NaNbO3 in R3c; HSEsol; computed band gap: 4.15 eV [observed: NaNbO3 (perovskite, Pbcm): band gap 3.3 eV]
ferrous metasilicate in C2/c; r2SCAN; largest spin moment on one atom: 3.690 μB
ordered Mg0.75Zn0.25Se in P4/mmm; HSE06@PBE; computed band gap: 1.16 eV
GeTiO4 in F-43m; PBE; energy of formation: -2.27 eV per atom
PbBiO2Cl in Cmcm, -3% biaxial strain in the (100) plane, other dimensions held; PBEsol (remark: without LO-TO splitting); top optical phonon: 550 cm⁻¹
InScO3 in R3m; PBE; energy of formation: -2.02 eV per atom
Tl2SnPbI6 in P4/m; PBE; hole mass (harmonic mean over directions): 0.180 m_e
PtSSe, 2D sheet; PBE; computed band gap: 1.49 eV